Computed values

The reaction Hf(NMe2)4 → HfC8H24N4(H)* (in which the surface's O-H bond parts, with what it took from the surface in brackets; Hf(NMe2)4 = tetrakis(dimethylamido)hafnium) at a full inhibitor layer of phenylphosphonic acid (bound by PhPO3H2 + OH* → PC6H5O3* + H* + H2O; 3.3 per nm²) on amorphous HfO2 with 6.7 OH/nm² (A = 1.19 nm², P = 10 Pa) was studied in transition-state theory on rev-vdW-DF2//r2SCAN+rVV10 (remark: not checked against measurements; one patch of a glass that a learned potential made; the product can fall back, so it assumes a further step that takes 1 s; with estimated vibrations), where its log₁₀ of the net reaction rate per surface site (s⁻¹) at 150 °C, side reactions ignored equals -19.2, its log₁₀ of the net reaction rate per surface site (s⁻¹) at 250 °C, side reactions ignored equals -19.5 and its log₁₀ of the net reaction rate per surface site (s⁻¹) at 350 °C, side reactions ignored equals -19.7.
Within transition-state theory on r2SCAN+rVV10, the reaction TiI4 → TiI3* + I* at a full inhibitor layer of butanethiol (bound by BuSH → C4H9S* + ½ H2; 5.6 per nm²), less one molecule per cell, on bare TiN(100) (1.78 nm² cell, gas at 10 Pa) (remark: not checked against measurements; the inhibitors move aside, over an unknown barrier; the product can fall back, so it assumes a further step that takes 1 s; the reference layer relaxed to a lower form; with estimated vibrations) is found to have a log₁₀ of the net reaction rate per surface site (s⁻¹) at 250 °C, side reactions ignored of -14.4, a log₁₀ of the net reaction rate per surface site (s⁻¹) at 400 °C, side reactions ignored of -14.3 and a log₁₀ of the net reaction rate per surface site (s⁻¹) at 550 °C, side reactions ignored of -14.1.